Calculated properties

Y₃Pd₅Al (Imma, no. 74); DFT-r2SCAN; plasma frequency 3.26 eV; rms Fermi velocity 3.80 ×10⁵ m/s; resistivity times mean free path 19.2 ×10⁻¹⁶ Ω m²; lowest plasma frequency 3.00 eV; highest plasma frequency 3.62 eV; resistivity times mean free path along best axis 15.8 ×10⁻¹⁶ Ω m²